crystal, space group, case, functional, remark, result
HgSbAs, P3m1, -, PBEsol, -, frequency of the lowest Γ-point optical mode (negative values denote imaginary frequencies) 69.99 1/cm
NiPd2Sn, No. 123, -, HSE06, -, frequency of the lowest Γ-point optical mode (negative values denote imaginary frequencies) 108.1 1/cm
CoNi3Ag4, R3m, -, MACE-MPA-0 (machine-learned potential), -, frequency of the lowest Γ-point optical mode (negative values denote imaginary frequencies) 31.96 1/cm
GeHg8, No. 139, -, PET-MAD-S 1.6 (machine-learned potential), -, frequency of the lowest Γ-point optical mode (negative values denote imaginary frequencies) -71.40 1/cm
ordered Sn0.5Si0.5Sb0.25P0.25As0.5, No. 5, -, PET-OMAD-S (machine-learned potential), -, frequency of the lowest Γ-point optical mode (negative values denote imaginary frequencies) 35.86 1/cm
As5Ga6P, No. 5, -, GFN1-xTB (tight binding), -, frequency of the lowest Γ-point optical mode (negative values denote imaginary frequencies) 63.49 1/cm
ordered Cd0.5Zn0.5Se, No. 156, -1.2% (0001) biaxial strain, PET-OMat-S+D3(BJ) (machine-learned potential), -, frequency of the lowest Γ-point optical mode (negative values denote imaginary frequencies) 37.08 1/cm
Ge2In2Te7, No. 227, -, SevenNet-0 (machine-learned potential), -, frequency of the lowest Γ-point optical mode (negative values denote imaginary frequencies) -60.73 1/cm
CoPt7Si2, No. 139, -, MACE-MPA-0 (machine-learned potential), -, frequency of the lowest Γ-point optical mode (negative values denote imaginary frequencies) 57.36 1/cm
BaNi2Sb2Zr, No. 160, -, SevenNet-0 (machine-learned potential), -, frequency of the lowest Γ-point optical mode (negative values denote imaginary frequencies) 55.52 1/cm
Al6Ga2Rh, No. 189, -, PBEsol, -, frequency of the lowest Γ-point optical mode (negative values denote imaginary frequencies) 93.49 1/cm
MoPdSi, No. 62, -, MACE-MPA-0 (machine-learned potential), doubtful: it relaxed to a cell whose proportions differ from the given one's by over 8%, frequency of the lowest Γ-point optical mode (negative values denote imaginary frequencies) 87.88 1/cm
AsAuC2Mn4, No. 187, -, PET-OMat-S (machine-learned potential), -, frequency of the lowest Γ-point optical mode (negative values denote imaginary frequencies) 57.36 1/cm
C9H5N, P-1, at 1.5 GPa, rVV10, -, frequency of the lowest Γ-point optical mode (negative values denote imaginary frequencies) 37.23 1/cm
Ag2Al5, No. 12, -, PET-OMat-S (machine-learned potential), -, frequency of the lowest Γ-point optical mode (negative values denote imaginary frequencies) 43.87 1/cm
C16H24I4CuN2, C2, -, rVV10, -, frequency of the lowest Γ-point optical mode (negative values denote imaginary frequencies) 24.30 1/cm
AlBa2Ni2, No. 71, -, MACE-MPA-0 (machine-learned potential), -, frequency of the lowest Γ-point optical mode (negative values denote imaginary frequencies) 54.62 1/cm
Ca2CoNPt, No. 123, -, HSEsol, -, frequency of the lowest Γ-point optical mode (negative values denote imaginary frequencies) 42.49 1/cm
plutonium (Pu), No. 70, "biaxially strained by +3.6% in the (010) plane, cell otherwise fixed", MACE-MPA-0 (machine-learned potential), -, frequency of the lowest Γ-point optical mode (negative values denote imaginary frequencies) 117.1 1/cm
Sc2NAs, R-3m, -, PBEsol, -, frequency of the lowest Γ-point optical mode (negative values denote imaginary frequencies) 180.8 1/cm
C4H4N8O2, P21/c, at 6 GPa, rVV10, -, frequency of the lowest Γ-point optical mode (negative values denote imaginary frequencies) 76.99 1/cm
Al5RuSc, No. 123, -, PET-OMat-S (machine-learned potential), -, frequency of the lowest Γ-point optical mode (negative values denote imaginary frequencies) 158.0 1/cm
hexagonal close-packed ruthenium, -, -1.6% (0001) biaxial strain, PBEsol, -, frequency of the lowest Γ-point optical mode (negative values denote imaginary frequencies) 201.6 1/cm
C12H16NiO2S8, P-1, -, PET-MAD-S 1.6+D3(BJ) (machine-learned potential), -, frequency of the lowest Γ-point optical mode (negative values denote imaginary frequencies) -118.9 1/cm
CS2, P42/mnm, at 2 GPa, HSE06+D3, -, frequency of the lowest Γ-point optical mode (negative values denote imaginary frequencies) 63.28 1/cm
LuO9Ta3, No. 62, -, PBEsol, -, frequency of the lowest Γ-point optical mode (negative values denote imaginary frequencies) 42.35 1/cm; average high-frequency dielectric constant 5.623; polarization-averaged long-wavelength refractive index 2.371
Ba2Cu6In, No. 164, -, HSE06, -, frequency of the lowest Γ-point optical mode (negative values denote imaginary frequencies) 47.40 1/cm
IrZn3Zr4, No. 47, -, r2SCAN, doubtful: it relaxed to a cell whose proportions differ from the given one's by over 8%, frequency of the lowest Γ-point optical mode (negative values denote imaginary frequencies) 46.39 1/cm
Bi2GaZr3, No. 63, -, PET-OMAD-S (machine-learned potential), -, frequency of the lowest Γ-point optical mode (negative values denote imaginary frequencies) 27.70 1/cm
Fe3Ta2V, No. 194, -, MACE-MPA-0 (machine-learned potential), -, frequency of the lowest Γ-point optical mode (negative values denote imaginary frequencies) 60.30 1/cm
Ir4Pd3V, No. 139, -, HSE06, -, frequency of the lowest Γ-point optical mode (negative values denote imaginary frequencies) 94.00 1/cm
CuPZr3, No. 63, -, PET-MAD-S 1.6 (machine-learned potential), -, frequency of the lowest Γ-point optical mode (negative values denote imaginary frequencies) 80.16 1/cm